Simulation summary

Within rev-vdW-DF2, In1 N1 Y2 (R-3m, #166) is found to have a density of states within about 0.4 eV of the Fermi level of 0.556 states/eV per atom. A neutral bromine vacancy (VBr) (site 1 of 2) in Br5 Cl1 Cs2 Ir1 (I4mm, #107) (36 atoms/cell) was studied in HSE06, where its density of states within about 0.4 eV of the Fermi level equals 0.233 states/eV per atom, its spin polarisation near the Fermi level equals -21.39 %, its net spin moment of the cell equals 2.996 μB and its largest spin moment on one atom equals 0.668 μB. Within HSE12, Hf3ZnO (Cmcm) is found to have a density of states within about 0.4 eV of the Fermi level of 0.360 states/eV per atom. Pt2 S1 Se3 (P3m1, #156) was studied in SCAN, where its density of states within about 0.4 eV of the Fermi level equals 0.115 states/eV per atom. Within r2SCAN-L, Ti5In2N3 (R-3m) is found to have a density of states within about 0.4 eV of the Fermi level of 0.537 states/eV per atom. A nanosheet of Ag2 Br6 Mo1 was studied in PBEsol, where its density of states within about 0.4 eV of the Fermi level equals 0.488 states/eV per atom, its spin polarisation near the Fermi level equals 72.54 % and its largest spin moment on one atom equals 1.650 μB. Within r2SCAN, Ge substituting for Mn in CuMn4GaSe8 (I-4m2) (1 in 8) is found to have a density of states within about 0.4 eV of the Fermi level of 0.373 states/eV per atom, a spin polarisation near the Fermi level of 76.05 %, a net spin moment of the cell of 27.42 μB and a largest spin moment on one atom of 4.103 μB. Hafnium-site zirconium (ZrHf) (next to 10 Hf and 2 Si) in Hf8 Si1 (I4/mmm, #139) (1 in every 24 substituted) was studied in r2SCAN, where its density of states within about 0.4 eV of the Fermi level equals 0.938 states/eV per atom.